Computed values

Q: What does r²SCAN ΔSCF on r²SCAN+rVV10 geometries give for a surface Hf atom (bonded to 3 O and 3 F, and to O of the adsorbate; 2.7 Å below the adsorbate-free surface's top heavy atom) beside intact adsorbed Mo(CO)6 on amorphous HfO2 with 6.7 F per nm² (coverage 0.84 per nm²) (remark: its lab check passed, but had no case like this; one small patch, and a learned potential made the glass; the surface is metastable, as it has a lower form; its calibration, in a metal, may not carry over; less sure for a transition metal in a compound)?
A: The BE(Hf 4f7/2) relative to E$_{vac}$ of the surface prior to adsorption (single-line experimental calibration) is 22.69 eV.